{"compound": "low-density amorphous structure of InGaZnO4 at 4.75 grams per cubic centimetre", "system": "Ga atom (neighbours O at 1.81, 1.83, 1.86 and 1.94 Å; nearest metal Zn at 2.90 Å; 2.38 Å from the defect) at interstitial H (charge +1; as a hydroxyl; nearest metals Ga at 2.4 Å, Ga at 2.6 Å, Zn at 2.7 Å, Zn at 2.9 Å and In at 3.2 Å)", "method": "LAK ΔSCF on r2SCAN geometries", "remark": "not checked against measurements; a learned potential made the glass; without the cell's charged background, about 0.2 eV higher per unit of positive charge", "Ga 2p core-level binding energy shift relative to the Ga average in the defect-free film [eV]": 0.38}